Computed values

| Compound | Symmetry | Case | Method | Computed smallest direct gap [eV] | measured |
|---|---|---|---|---|---|
| bismuth selenide (Bi₂Se₃) | P2₁/m | under biaxial strain of -3% in the (100) plane | r2SCAN | 1.241 | unstrained Bi2Se3 (tetradymite, R-3m): band gap = 0.27 eV (298 K) |